| compound | system | method | result |
|---|---|---|---|
| Zn6 cluster on Mo(110) | energetically preferred 3D or upright adsorption geometry | r²SCAN+rVV10 | shortest Zn-Zn distance within the cluster 2.46 Å; shortest distance to a surface Mo atom 2.56 Å; net Bader charge on the cluster -0.60 e; net Hirshfeld spin moment on the cluster 0.0 μB; adhesion energy against the free cluster frozen in this shape (positive if bound) 10.18 eV |
| a 5-atom Zn cluster on monolayer WS2 | lowest heaped or upright form | r²SCAN+rVV10 | shortest Zn-Zn distance within the cluster 2.55 Å; shortest distance to a surface S atom 3.12 Å; net Bader charge on the cluster 0.27 e; net Hirshfeld spin moment on the cluster 0.0 μB; adhesion energy against the free cluster frozen in this shape (positive if bound) 0.76 eV |
| Zn_6 on clean Si(100)-p(2×2) with buckled dimers | energetically preferred 3D or upright adsorption geometry | r²SCAN+rVV10 | shortest Zn-Zn distance within the cluster 2.53 Å; shortest distance to a surface Si atom 2.37 Å; net Bader charge on the cluster 0.80 e; net Hirshfeld spin moment on the cluster 0.0 μB; adhesion energy against the free cluster frozen in this shape (positive if bound) 7.73 eV |
| cluster of 5 Zn atoms on a MoSe2 monolayer | minimum-energy surface-parallel geometry | r²SCAN+rVV10 | shortest Zn-Zn distance within the cluster 2.53 Å; shortest distance to a surface Se atom 2.96 Å; net Bader charge on the cluster 0.47 e; net Hirshfeld spin moment on the cluster 0.0 μB; adhesion energy against the free cluster frozen in this shape (positive if bound) 1.75 eV |